Formula; Case; Functional; Remark; Surface energy (mean of both faces, relative to the crystal and free O2 at 0 K) [J/m²]; Energy relative to the bulk monoclinic (P21/c) phase and free O2 at 0 K [meV per cation]; Energy change from the bare film (per O added as a peroxide, taking up O2, negative if favorable) [eV]; Change in ionisation energy from the bare film (from the bulk band edge, mean of both faces) [eV]
free-standing (001) slab of tetragonal (P42/nmc) HfO₂ with 6 cation layers; planes indexed in a 3.6 Å × 3.6 Å × 5.2 Å cell, peroxide-type O adatom coverage of 2 per 25 Å² cell on each face; one-shot HSE06 on r2SCAN+rVV10 orbitals and geometries; "not checked against measurements; it may have no barrier to the lower form; only metastable"; 2.04; 695.9; 0.564; 0.34